When an Ir_{Al} center in AlN (spin state with total moment 0 μB for defect charge +2 and 1 μB for defect charge +1) is calculated with DD-r²SCAN (remark: such values missed their lab check), the relaxation energy (charge +2, from the geometry of charge +1) is 0.77 eV, the Huang Rhys factor (charge +2, from the geometry of charge +1) is 13, the effective phonon energy (charge +2, along the +2/+1 configuration coordinate) is 53 meV, the relaxation energy (charge +1, from the geometry of charge +2) is 0.81 eV, the Huang Rhys factor (charge +1, from the geometry of charge +2) is 13 and the effective phonon energy (charge +1, along the +2/+1 configuration coordinate) is 54 meV.